Calculated properties

Formula; Space group; Functional; Threshold energy for direct absorption of 1 per micrometer [eV]; Computed offset of the absorption onset above the band gap [eV]; Threshold energy for direct absorption of 10 per micrometer [eV]; Linear absorption coefficient (direct transitions, 589 nm) [per μm]; Ideal solar cell efficiency for a 0.5 μm thick absorber with direct absorption only [%]
Pb3VBr8; R-3m; r2SCAN+U+rVV10 shifted to the HSE06 gap; 3.52; 0.64; 4.51; 0.00; 1.8
Rb2LiCaCl5; Cmc21; r2SCAN+rVV10 shifted to the HSE06 gap; 6.80; 0.24; 7.57; 0.00; 0.0
C2H12N2O7P2; P-1; r2SCAN+rVV10 shifted to the HSE06 gap; 8.20; 0.66; 9.20; 0.00; 0.0
KAu(IO3)4; C2; r2SCAN shifted to the HSE06 gap; 3.78; 0.03; 3.93; 0.00; 0.3